An O atom (bonded to 4 Zn; 3.20 Å from the defect) at an O vacancy with one H 4.0 Å away (charge -1; as H on metal; the missing O was bonded to 2 Ga and 2 Zn; the metals nearest to the vacant site are Ga at 1.3 Å, Zn at 1.8 Å, Zn at 2.1 Å, Zn at 3.2 Å and Zn at 3.4 Å) in amorphous GaZnO_x (Ga/Zn = 1/1) was studied in HSE06 on r2SCAN geometries (remark: such values missed their lab check; a learned potential made the glass; metals trap two of the electrons), where its ¹⁷O NMR quadrupolar coupling parameter C_Q equals 0.90 MHz. Within LAK on r2SCAN geometries, an O atom (bonded to 1 Ga and 2 Zn; 3.14 Å from the defect) at interstitial H (charge -1; as H on metal; nearest metals Zn at 1.8 Å, In at 2.0 Å, Zn at 2.0 Å, Ga at 3.1 Å and Zn at 3.6 Å) in amorphous multicomponent oxide with In, Ga and Zn cations in a mole ratio of 1:3:2 (remark: such values missed their lab check; a learned potential made the glass; usually not the lowest form at this charge; includes a lasting rearrangement of the glass) is found to have a ¹⁷O NMR quadrupolar coupling parameter C_Q of 4.76 MHz. An O atom (bonded to 3 Ga at 1.91 to 1.93 Å) in amorphous Ga-Zn oxide (Ga:Zn = 2:1) (defect-free, quenched sample 8) was studied in r2SCAN (remark: such values missed their lab check; a learned potential made the glass), where its ¹⁷O NMR quadrupolar coupling parameter C_Q equals 6.27 MHz and its asymmetry ηQ of the quadrupole coupling tensor equals 0.34. Within r2SCAN, an O atom (bonded to 2 Ga at 1.79 to 1.82 Å) in amorphous In-Ga oxide (In:Ga = 1:5) (defect-free, quenched sample 5) (remark: such values missed their lab check; a learned potential made the glass; the sign means little, as η is near 1) is found to have a ¹⁷O NMR quadrupolar coupling parameter C_Q of 4.77 MHz and an asymmetry ηQ of the quadrupole coupling tensor of 0.95.